Computed values

## RhSbS(001) surface (space group P2$_{1}$3, cubic), 9.0-Å-thick slab
MACE-MPA-0 (machine-learned potential) results
surface energy: 0.9 J/m²

## Ca2LaAlN (space group P4/mmm), neutral La-on-Al antisite, 30-atom cell, from the pure elements
SevenNet-l3i5 (machine-learned potential) results
defect formation energy: 1.9 eV

## AgBi2S3F (space group P21/m), (010) surface, 5.9 Å film
r2SCAN results
electron affinity: 4.1 eV

## A15 Nb3Al (space group Pm-3n), Ga substituting for Al, 25% Ga
optB88-vdW results
remark: doubtful: the cells may differ in a second way, such as a distortion that only some of them made, so their differences needn't come from the stated change
density of states within about 0.4 eV of the Fermi level: 1.260 states/eV per atom

## Y3Ni2Zn (space group P4/mmm), neutral H interstitial, 24-atom cell
r2SCAN results
density of states within about 0.4 eV of the Fermi level: 0.612 states/eV per atom

## BaSr2Cu (space group R-3m), (11-20) surface, 8.7 Å film
r2SCAN results
surface energy: 0.5 J/m²

## Ti$_{5}$Rh$_{4}$Pt (space group P4/mmm, tetragonal)
PET-MAD-S 1.6 (machine-learned potential) results
energy of formation: -0.8 eV per atom

## PdGaO2 (space group R-3m), (11-20) surface, 8.8 Å film
LDA results
work function: 5.1 eV

## TaWS$_{3}$Te (space group Cm, monoclinic)
optB88-vdW results
energy of formation: -0.9 eV per atom

## ordered Hg$_{0.6}$Zn$_{0.4}$Te(010) surface (space group Imm2, orthorhombic), 11.2-Å-thick slab
HSE06 results
surface energy: 0.1 J/m²

## Au2Sn2Sb (space group Cmc21), (010) surface, 12.6 Å film
HSE06 results
calculated band gap: 0.0 eV

## Ba$_{2}$SbTe$_{5}$ (space group I4mm, tetragonal)
vdW-DF2 results
density of states within about 0.4 eV of the Fermi level: 0.313 states/eV per atom